DFT results

Within DFT-r2SCAN, Fe2CdSi (space group P4/mmm) (remark: doubtful: it relaxed to a cell whose proportions differ from the given one's by over 8%) is found to have a bulk modulus of 122 GPa.